the reaction Al(N(CH3)2)(iPr-amd)* → Al(iPr-amd)* + N(CH3)2* on Al-terminated NiAl(100) (iPr-amd: N,N'-diisopropylacetamidinate) was studied in optB88-vdW//rev-vdW-DF2 (remark: the same calculation in rev-vdW-DF2 missed its lab check), where its E_TS − E_IS, with the adsorbed reactant as initial state equals 0.91 eV. Within rev-vdW-DF2, the reaction cyclo[C(CH)CCCHCH(O)]* → cyclo[C(CH)CCCCH(O)]* + H* on Ir(100) (remark: this method missed its lab check) is found to have an E_TS − E_IS, with the adsorbed reactant as initial state of 0.97 eV. the reaction Ru(Me-amd)2(CO)2* → Ru(Me-amd)(CO)2* + Me-amd* on Ru(10-15) precovered with 5.9 CO per nm² (1.69 nm² cell, Me-amd: N,N'-dimethylacetamidinate) was studied in r2SCAN+rVV10//rev-vdW-DF2 (remark: the same calculation in rev-vdW-DF2 missed its lab check on clean surfaces' barriers), where its E_TS − E_IS, with the adsorbed reactant as initial state equals 0.38 eV and its transition-state destabilisation relative to the clean surface, both energies referenced to the gas (positive = less stable) equals 0.51 eV. Within RPBE//rev-vdW-DF2, Rh(C2H4)2(acac)(ads) → Rh(C2H4)2(ads) + acac(ads) on Rh(100) (acac: acetylacetonate) (remark: DFT didn't follow the whole path) is found to have an E_TS − E_IS, with the adsorbed reactant as initial state of 0.54 eV and a transition-state energy relative to the gas-phase reactant of 0.46 eV. *CHCHCHCHCCH → *CHCCHCHCCH + *H over W(110) was studied in r2SCAN+rVV10//rev-vdW-DF2 (remark: the same calculation in rev-vdW-DF2 missed its lab check), where its E_TS − E_IS, with the adsorbed reactant as initial state equals 0.48 eV. the elementary step Si3H8* → SiH3SiH2* + SiH3* over Si/Ti-terminated C54-TiSi2(131) with lattice axes ordered a < b < c was studied in rev-vdW-DF2 (remark: this method missed its lab check; it probably has a faster way to split; only an estimate, as no saddle converged), where its E_TS − E_IS, with the adsorbed reactant as initial state equals 0.11 eV and its transition-state energy relative to the gas-phase reactant equals -2.12 eV. Within RPBE//rev-vdW-DF2, N(CH3)2* → CH3NCH2* + H* on Al/Cu-terminated θ-CuAl2(101) is found to have an E_TS − E_IS, with the adsorbed reactant as initial state of 1.59 eV. Within rev-vdW-DF2, CHCCCH(a) → CHCCC(a) + H(a) on RuAl(110)-Al/Ru (remark: this method missed its lab check) is found to have an E_TS − E_IS, with the adsorbed reactant as initial state of 0.86 eV and a transition-state energy relative to the gas-phase reactant of -3.28 eV.